Simulation summary

1. 4H-SiC, complex of a sulfur-for-carbon substitution and a native carbon interstitial, 4H polytype, charge +1, spin 1/2, on the hexagonal site of C, about C1 symmetry, nucleus: C with 1 C at 1.42 Å and 3 Si at 1.81 to 1.87 Å, 1.42 Å from the atom with the most spin: r2SCAN on HSE06 geometries Voronoi spin population of the atom 0.084 electrons
2. ferroelectric orthorhombic HfO₂, scandium-for-hafnium substitution, charge 0, spin 1/2, about C1 symmetry, nucleus: Sc with 7 O at 2.11 to 2.31 Å, part of the defect, 2.16 Å from the atom with the most spin: r2SCAN on HSE06 geometries (remark: a lower, rearranged state exists; the electron may be partly the host's own) Voronoi spin population of the atom -0.012 electrons
3. rutile SnO2 (space group P42/mnm), Ga on Sn's site next to Ta on Sn's site, charge +1, spin 1/2, about Cs symmetry, nucleus: Sn with 6 O at 2.05 to 2.09 Å, 4.73 Å from the atom with the most spin, mean of 2 alike: r2SCAN on HSE06 geometries Voronoi spin population of the atom 0.000 electrons
4. InP, complex of a selenium-for-phosphorus substitution and an indium vacancy, charge -1, spin 1/2, about Cs symmetry, nucleus: Se with 3 In at 2.64 to 2.66 Å, part of the defect, 4.17 Å from the atom with the most spin: PBEsol on HSE06 geometries Voronoi spin population of the atom 0.005 electrons
5. monoclinic ZrO2 (space group P21/c), Ni on Zr's site, charge +1, spin 1/2, about C1 symmetry, nucleus: Zr with 7 O at 2.04 to 2.42 Å, 2.42 Å from the atom with the most spin: DD-PBE0 on HSE06 geometries (remark: a lower, rearranged state exists) Voronoi spin population of the atom -0.009 electrons
6. alpha-Al₂O₃ (space group R-3c, No. 167), manganese-for-aluminum substitution, charge +1, spin 3/2, about C3 symmetry, nucleus: Mn with 6 O at 1.87 to 1.92 Å, part of the defect and with the most spin: HSE06 hybrid DFT Voronoi spin population of the atom 2.945 electrons, local s-channel spin population (PAW-sphere projection) 0.016 electrons, p-projected spin magnetization within the atom's PAW sphere 0.033 electrons, d-orbital spin population in the atom's PAW sphere 2.907 electrons
7. ordered Hf₀.₅Zr₀.₅O₂ (space group Pc, No. 7), complex of a lanthanum-for-hafnium substitution and a lanthanum-for-zirconium substitution, polar orthorhombic phase, Hf and Zr in alternate (001) planes, charge -1, spin 1/2, about C1 symmetry, nucleus: La with 8 O at 2.21 to 3.02 Å, part of the defect, 4.71 Å from the atom with the most spin: DD-PBE0 on HSE06 geometries (remark: this charge is never the stable one; the defect's images may have set the spin's place) Voronoi spin population of the atom 0.009 electrons
8. GaAs, complex of antisite gallium on the arsenic sublattice and a silicon-for-arsenic substitution, charge +1, spin 1, about Cs symmetry, nucleus: Ga with 3 As at 2.42 to 2.45 Å and 1 Ga at 2.55 Å, 2.55 Å from the atom with the most spin, mean of 2 alike: DD-PBE0 on HSE06 geometries (remark: the ground state is unsure) Voronoi spin population of the atom 0.163 electrons
9. diamond cubic Si (space group Fd-3m), Ga on Si's site next to interstitial Cr, charge 0, spin 5/2, about C3v symmetry, nucleus: Cr with 9 Si at 2.50 to 2.76 Å and 1 Ga at 2.51 Å, part of the defect and with the most spin: DD-PBE0 on HSE06 geometries Voronoi spin population of the atom 3.686 electrons
10. beta-Si₃N₄, complex of a phosphorus-for-silicon substitution and a titanium-for-silicon substitution, charge 0, spin 1/2, about C1 symmetry, nucleus: P with 4 N at 1.58 to 1.67 Å, part of the defect, 3.01 Å from the atom with the most spin: HSE06 hybrid DFT Voronoi spin population of the atom 0.010 electrons, local s-channel spin population (PAW-sphere projection) 0.005 electrons, p-projected spin magnetization within the atom's PAW sphere 0.006 electrons